Computed values

Sn3GeTe4 in Pm-3m was studied in revPBE0 (remark: doubtful: the cell and its end members may not have kept one structure), where its mixing energy relative to SnTe and GeTe in the Fm-3m structure equals 22.67 meV/atom.